At the HSE06 level, Sn₃ZrTe₇Se in Pm (remark: doubtful: it includes the strain energy of another functional's geometry) shows an alloy formation enthalpy from the P2/m parent compounds ZrSn₃Se₈ and ZrSn₃Te₈ of -2.959 meV/atom.
At the HSE06 level, Sn₃ZrTe₅Se₃ in P1 (remark: doubtful: it includes the strain energy of another functional's geometry) shows an alloy formation enthalpy from the P2/m parent compounds ZrSn₃Se₈ and ZrSn₃Te₈ of 2.217 meV/atom.